DFT results

Within DFT-HSE06, ZrPt3Ge2Si2 [Pm] is found to have a N(E) within ~0.2 eV of E_F of 0.289 states/eV per atom.
RbKBrI [P4/mmm] was studied in PET-OMat-S+D3(BJ) (machine-learned potential), where its incompressibility equals 13 GPa.